Calculated properties

| Compound | Symmetry | System | Method | Remark | Result |
|---|---|---|---|---|---|
| CsC₂O₂ | #12 | uniaxially strained by +1.2% along [010] | GGA-PBEsol | - | energy relative to the unstrained structure 0.214 meV atom⁻¹; uniaxial tensile stress (negative in compression) 0.317 GPa |
| ReBa₂H₇ | #8 | +0.8% (001) biaxial strain | GGA-PBEsol | - | energy relative to the unstrained structure 0.417 meV atom⁻¹; mean biaxial stress (tension positive) 0.599 GPa |
| NbBiBa₂O₆ | #148 | -1% (0001) biaxial strain | GGA-PBEsol | - | energy relative to the unstrained structure 2.193 meV atom⁻¹; mean biaxial stress (tension positive) -2.257 GPa |
| Li₂ClI | #122 | -1.5% (001) biaxial strain | vdW-DF3-opt1 | - | energy relative to the unstrained structure 0.733 meV atom⁻¹; mean biaxial stress (tension positive) -0.287 GPa |
| 4H-silicon carbide | #186 | [112̄0] axis strained by +2.4%, remaining dimensions unchanged | MEAM (force field) | - | energy relative to the unstrained structure 8.150 meV atom⁻¹; uniaxial tensile stress (negative in compression) 10.36 GPa |
| TiIrZnAl | F-43m | -1% uniaxial strain along [111] | PET-OMat-S (machine-learned potential) | - | energy relative to the unstrained structure 1.235 meV atom⁻¹; uniaxial tensile stress (negative in compression) -2.742 GPa |
| Al₃InSb₂As₂ | #8 | -0.8% (010) biaxial strain | GGA-PBEsol | - | energy relative to the unstrained structure 1.151 meV atom⁻¹; mean biaxial stress (tension positive) -0.876 GPa |
| Pb₅C₄Ge | #119 | +0.5% (001) biaxial strain | PET-OMat-S (machine-learned potential) | - | energy relative to the unstrained structure 0.322 meV atom⁻¹; mean biaxial stress (tension positive) 0.472 GPa |
| BeZn3S2Se2 | Cmm2 | +0.5% biaxial strain in the (001) plane | PET-OMat-S (machine-learned potential) | - | energy relative to the unstrained structure 0.304 meV atom⁻¹; mean biaxial stress (tension positive) 0.474 GPa |
| aluminum monotelluride (AlTe) | #166 | +1.5% (0001) biaxial strain, out-of-plane dimension fixed | r2SCAN+rVV10 | - | energy relative to the unstrained structure 3.941 meV atom⁻¹; mean biaxial stress (tension positive) 1.325 GPa |
| Tl₂Ba₂O₅ | #46 | +1.2% (001) biaxial strain | GGA-PBEsol | - | energy relative to the unstrained structure 2.146 meV atom⁻¹; mean biaxial stress (tension positive) 1.582 GPa |
| magnesium orthogermanate (Mg₂GeO₄) | #74 | uniaxially strained by +2% along [001] | PET-OMat-S (machine-learned potential) | - | energy relative to the unstrained structure 2.193 meV atom⁻¹; uniaxial tensile stress (negative in compression) 3.254 GPa |
| Ag3VTe4 | P-43m | +2% biaxial strain in the (110) plane | PET-OMat-S (machine-learned potential) | - | energy relative to the unstrained structure 2.961 meV atom⁻¹; mean biaxial stress (tension positive) 0.574 GPa |
| wurtzite cadmium sulphide | #186 | uniaxially strained by +2% along [0001] | Stillinger-Weber (force field) | - | energy relative to the unstrained structure 3.393 meV atom⁻¹; uniaxial tensile stress (negative in compression) 2.190 GPa |
| lanthanum indate (LaInO₃) | #194 | +2.4% (0001) biaxial strain, out-of-plane dimension fixed | GGA-PBEsol | - | energy relative to the unstrained structure 15.67 meV atom⁻¹; mean biaxial stress (tension positive) 6.687 GPa |
| rutile SnO2 | P42/mnm | -1% uniaxial strain along [001] | r²SCAN | - | energy relative to the unstrained structure 1.362 meV atom⁻¹; uniaxial tensile stress (negative in compression) -3.413 GPa |
| beta-erbium dihydride | - | +2% (110) biaxial strain | SevenNet-0 (machine-learned potential) | - | energy relative to the unstrained structure 3.541 meV atom⁻¹; mean biaxial stress (tension positive) 2.547 GPa |
| Al₃B₂As₅ | #44 | -1.5% (100) biaxial strain | r²SCAN | - | energy relative to the unstrained structure 6.222 meV atom⁻¹; mean biaxial stress (tension positive) -3.566 GPa |
| HfZrPtSe6 | P3m1 | -0.5% biaxial strain in the (0001) plane | sX-LDA | - | energy relative to the unstrained structure 0.652 meV atom⁻¹; mean biaxial stress (tension positive) -0.865 GPa |
| CoLuC₂ | #38 | [001]–[010] shear strain: +1.5% | HSE12 | - | energy relative to the unstrained structure 1.331 meV atom⁻¹; shear stress σ_s 2.512 GPa |
| Si2Ge3C | Imm2 | -0.5% biaxial strain in the (001) plane | MACE-MPA-0 (machine-learned potential) | - | energy relative to the unstrained structure 0.249 meV atom⁻¹; mean biaxial stress (tension positive) -0.458 GPa |
| NiPd₂Sc₃ | #123 | uniaxially strained by -1% along [110] | MACE-MPA-0 (machine-learned potential) | - | energy relative to the unstrained structure 0.571 meV atom⁻¹; uniaxial tensile stress (negative in compression) -1.041 GPa |
| In₄N₃As | #156 | uniaxially strained by -3.6% along [0001] | GGA-PBEsol | doubtful | energy relative to the unstrained structure 10.18 meV atom⁻¹ |
| Ga₄B₂As₃Sb₃ | #156 | +1% (0001) biaxial strain | B1WC | - | energy relative to the unstrained structure 1.869 meV atom⁻¹; mean biaxial stress (tension positive) 1.442 GPa |
| GaInSTe₂ | #9 | -1.5% (001) biaxial strain | r2SCAN+D3(BJ)-ATM | - | energy relative to the unstrained structure 2.905 meV atom⁻¹; mean biaxial stress (tension positive) -1.053 GPa |
| wurtzite gallium(III) phosphide | - | +3.6% (101̄0) biaxial strain, out-of-plane dimension fixed | PET-OMAD-S (machine-learned potential) | - | energy relative to the unstrained structure 28.69 meV atom⁻¹; mean biaxial stress (tension positive) 5.869 GPa |
| barium hexafluoronickelate(IV) (BaNiF₆) | #166 | uniaxially strained by +1% along [11̄00] | GGA-PBEsol | - | energy relative to the unstrained structure 0.236 meV atom⁻¹; uniaxial tensile stress (negative in compression) 0.543 GPa |
| AlGa₃PAs₃ | #156 | -2% (0001) biaxial strain | r2SCAN+D4 | - | energy relative to the unstrained structure 10.71 meV atom⁻¹; mean biaxial stress (tension positive) -4.055 GPa |
| Sn₂PbMgTe₄ | #10 | +4.5% (001) biaxial strain, out-of-plane dimension fixed | SCAN | - | energy relative to the unstrained structure 35.41 meV atom⁻¹; mean biaxial stress (tension positive) 3.691 GPa |
| rhombohedral BTO | #160 | uniaxially strained by +0.75% along [112̄0] | rigid-ion Morse (force field) | doubtful | energy relative to the unstrained structure 0.506 meV atom⁻¹; uniaxial tensile stress (negative in compression) 1.646 GPa |
| CaRbCsCl₄ | #107 | +2.4% (001) biaxial strain | LDA | - | energy relative to the unstrained structure 6.370 meV atom⁻¹; mean biaxial stress (tension positive) 1.276 GPa |
| Al₃AsSb₂ | #119 | [001] axis strained by +3%, remaining dimensions unchanged | GGA-PBEsol | - | energy relative to the unstrained structure 6.339 meV atom⁻¹; uniaxial tensile stress (negative in compression) 2.525 GPa |